Computed values

Task: estimate the r2SCAN+rVV10 result for TiSnS<sub>4</sub> in P2/m.
Answer: electronic density of states N(E<sub>F</sub>) with SO coupling 0.06 per eV per atom

Q: What does r²SCAN give for Sc<sub>2</sub>Ir<sub>5</sub>ZnSi<sub>2</sub> in P4/mbm?
A: The density of states at the Fermi energy is 0.24 per eV per atom.

Q: What does r2SCAN+rVV10 give for In(SH)Se in Cmc2<sub>1</sub>?
A: The In 5s electron count per atom (filled states) is 1.0, the In 5s-band center vs. VBM (occupied states) is -5.81 eV, the In 5p electron count per atom (filled states) is 1.6, the H 1s electron count per atom (filled states) is 0.5, the H 1s-band center vs. VBM (occupied states) is -5.50 eV and the Se 4p electron count per atom (filled states) is 4.6.

Q: What does r²SCAN give for Ni<sub>6</sub>GaAl<sub>5</sub> in Cmmm (remark: metallic, and in good metals electrons carry most of the heat)?
A: The K/G is 2.25, the longitudinal acoustic velocity is 6.56 km/s, the shear wave velocity is 3.46 km/s, the mean sound velocity v<sub>m</sub> is 3.87 km/s, the T<sub>Debye</sub> is 507 K and the κ<sub>L</sub>,min is 1.5 W/(m K).

Task: estimate the r2SCAN+rVV10 result for KTlHfCl6 in P-31c.
Answer: magnitude of the Cl quadrupole coupling constant 13.5 MHz and highest nuclear quadrupole resonance frequency of chlorine 6.87 MHz

Task: estimate the r2SCAN+rVV10 result for PtGeSeS<sub>2</sub> in C2/m.
Answer: electron effective mass m* 0.43 m_0

Task: estimate the r²SCAN result for K<sub>4</sub>BaNp<sub>3</sub>O<sub>12</sub> in Im-3m.
Answer: energy above the convex hull 41 meV atom⁻¹, cohesive energy 5.48 eV/atom, density 5.91 g/cc and spin-orbit-corrected formation energy per atom -2.885 eV/atom

In experiments on MoSe2 (phase not stated), the hole mass is 0.67 m_e (monolayer, spin-resolved, lighter of two spin-split valence bands).
Task: estimate the r2SCAN+rVV10 result for MoSe2 in P-6m2.
Answer: m*<sub>DOS</sub> (electrons) 2.5 m_0, effective conduction band density of states (300 K) 1e+20 cm⁻³, spacing of the two lowest CBs 0.66 eV, hole effective mass 1.2 m_0, hole density-of-states effective mass 1.3 m_0 and effective density of states at the valence band edge at 300 K 3.7e+19 cm⁻³